DFT results

Al5 Rh2 Ti1 in Cm, lattice parameters set to TiNi₂Al₅ values
functional: HSE06
density of states within about 0.2 eV of the Fermi level: 0.383 states/eV per atom

La1 O1 P1 Pt1 in P4/nmm
functional: r2SCAN
density of states within about 0.2 eV of the Fermi level: 0.307 states/eV per atom

Ga2AlNAs2 in P-3m1, on the lattice of In2AlNAs2
functional: r2SCAN
density of states within about 0.2 eV of the Fermi level: 0.386 states/eV per atom

As1 Cu1 O1 Pd1 in P4/nmm, -0.75% (001) biaxial strain
functional: LDA
density of states within about 0.2 eV of the Fermi level: 0.521 states/eV per atom

Bi1 Cu6 Sn1 in P6̄m2
functional: LAK
density of states within about 0.2 eV of the Fermi level: 0.260 states/eV per atom

Ru3Co2 in I4/mmm, +2.4% uniaxial strain along [001]
functional: HSEsol
remark: doubtful: the cells may be in different spin or electronic states, so their differences needn't come from the stated change
density of states within about 0.2 eV of the Fermi level: 0.529 states/eV per atom
spin polarisation near the Fermi level: 5.46 %
largest spin moment on one atom: 2.135 μB

NiCu5 in P2/m
functional: r2SCAN
density of states within about 0.2 eV of the Fermi level: 0.394 states/eV per atom

rock-salt zinc telluride
functional: PBEsol+SOC
density of states within about 0.2 eV of the Fermi level: 0.520 states/eV per atom

Ga3BN2P2 in P3m1, at 6 GPa
functional: PBEsol
density of states within about 0.2 eV of the Fermi level: 0.162 states/eV per atom

ZrRhAl5 in P4/mmm, -2.4% biaxial strain in the (100) plane
functional: SCAN
density of states within about 0.2 eV of the Fermi level: 0.307 states/eV per atom

Ga1 Pt2 Sc3 in Immm, -1% (010) biaxial strain
functional: PBEsol
density of states within about 0.2 eV of the Fermi level: 0.553 states/eV per atom
energy relative to the unstrained cell: 1.932 meV/atom
mean in-plane stress, positive in tension: -1.504 GPa

Ba1 Cl1 N1 Pb1 in Pmm2
functional: LDA
density of states within about 0.2 eV of the Fermi level: 0.277 states/eV per atom
mean Fermi velocity: 4.154 10⁵ m/s

tin(IV) oxide in Fm3̄m, lattice parameters set to PbO₂ values
functional: r2SCAN+D3(BJ)
density of states within about 0.2 eV of the Fermi level: 0.264 states/eV per atom
mean Fermi velocity: 1.549 10⁵ m/s

Sn3 Ti2 in Fdd2
functional: r2SCAN
density of states within about 0.2 eV of the Fermi level: 0.723 states/eV per atom

Sb1 Ti3 in Pm3̄n
functional: r2SCAN
density of states within about 0.2 eV of the Fermi level: 1.585 states/eV per atom

CaCuO2 in Cmmm, at 16 GPa
functional: r2SCAN+D3(BJ)
density of states within about 0.2 eV of the Fermi level: 0.259 states/eV per atom

Rh2CoAgAl4 in R-3m
functional: HSE06
density of states within about 0.2 eV of the Fermi level: 0.406 states/eV per atom

LaIrPd in Imma
functional: LDA
density of states within about 0.2 eV of the Fermi level: 0.672 states/eV per atom

Co1 Hf4 Zr1 in P4/mmm, ε = +2.4% along [001], all other strain components zero
functional: r2SCAN+SOC
density of states within about 0.2 eV of the Fermi level: 1.087 states/eV per atom

Ti6CSe2 in C2/m
functional: TM
density of states within about 0.2 eV of the Fermi level: 0.682 states/eV per atom

Mn2CoGe in P4/mmm
functional: PBEsol
density of states within about 0.2 eV of the Fermi level: 0.835 states/eV per atom
mean Fermi velocity: 2.227 10⁵ m/s
spin polarisation near the Fermi level: -23.91 %
largest spin moment on one atom: 2.204 μB
orbital moment of the most magnetic element: 0.020 μB

Sc4PtNi2Ga in R-3m
functional: vdW-DF-cx
density of states within about 0.2 eV of the Fermi level: 0.647 states/eV per atom

Nb2 Pb1 in I4/mmm
functional: r2SCAN
density of states within about 0.2 eV of the Fermi level: 0.403 states/eV per atom
mean Fermi velocity: 4.673 10⁵ m/s
shear modulus (Hill average): 76.26 GPa
Young's modulus (Hill average): 195.4 GPa
elastic constant C11: 232.8 GPa
elastic constant C12: 116.0 GPa

NaRuO3 in P21/m
functional: r2SCAN
density of states within about 0.2 eV of the Fermi level: 0.293 states/eV per atom
largest spin moment on one atom: 0.625 μB

Li1 O6 Sn2 Ti1 in I4/m
functional: MS2
density of states within about 0.2 eV of the Fermi level: 0.236 states/eV per atom

Al1 Ni6 Zr1 in P4/mmm, lattice parameters set to ZrCoNi₆ values
functional: PBEsol
density of states within about 0.2 eV of the Fermi level: 0.784 states/eV per atom
shear modulus (Hill average): 90.13 GPa
Young's modulus (Hill average): 236.9 GPa
elastic constant C11: 353.7 GPa
elastic constant C12: 105.9 GPa
elastic constant C13: 176.2 GPa

Ti3NiS6 in R-3, +1.5% uniaxial strain along [1-100]
functional: r2SCAN
density of states within about 0.2 eV of the Fermi level: 0.345 states/eV per atom
energy relative to the unstrained cell: 1.580 meV/atom
uniaxial stress, positive in tension: 2.164 GPa

Rh3Co4Ni in Pmm2
functional: r2SCAN
density of states within about 0.2 eV of the Fermi level: 0.835 states/eV per atom
spin polarisation near the Fermi level: -38.43 %
largest spin moment on one atom: 2.046 μB

ordered Si₀.₅Sn₀.₅ in I4̄m2
functional: WC
density of states within about 0.2 eV of the Fermi level: 0.414 states/eV per atom
mean Fermi velocity: 12.20 10⁵ m/s

Co3 O5 Sr2 in Cmmm
functional: PBEsol
density of states within about 0.2 eV of the Fermi level: 0.742 states/eV per atom
spin polarisation near the Fermi level: -68.97 %
largest spin moment on one atom: 1.332 μB

Ag3 Cu1 La1 Si2 in Amm2, +1.5% (001) biaxial strain
functional: PBEsol
density of states within about 0.2 eV of the Fermi level: 0.337 states/eV per atom
mean in-plane stress, positive in tension: 1.599 GPa

ordered Ge₀.₅Sn₀.₅OBr in P4mm
functional: r2SCAN
density of states within about 0.2 eV of the Fermi level: 0.498 states/eV per atom